Computed values

r2SCAN gives the (11-20) surface of MgCdZnO3 (P3m1) (9.4 Å film) an E_vac − E_VBM of 5.25 eV.